First-principles data

PBEsol predicts that Li3HfZr2Se6 in P-31m, No. 162 has a DOS near E_F (about ±0.4 eV) of 0.377 states/eV per atom, an arithmetic mean of the Voigt and Reuss shear moduli of 40.30 GPa, a Hill Young's modulus E_H of 98.04 GPa, a maximum zone-centre phonon frequency ω_max of the modelled cell of 327.7 cm⁻¹, a formation energy referenced to the P-3m1 phases of LiZrSe2 and LiHfSe2 of -1.502 meV/atom and a Poisson's ratio (Hill) of 0.216.
LDA gives Ti4CN in Cmmm a DOS near E_F (about ±0.4 eV) of 0.622 states/eV per atom.
AM05 predicts that Ge13C in I-4m2, No. 119 (biaxially strained by +1% in the (001) plane) has a DOS near E_F (about ±0.4 eV) of 0.090 states/eV per atom.
PBEsol predicts that TaMo2CrN2 in P4mm, No. 99 has a DOS near E_F (about ±0.4 eV) of 0.490 states/eV per atom, a spin polarization around the Fermi energy of 21.26 % and a largest local magnetic moment (spin contribution) of 1.788 Bohr magnetons.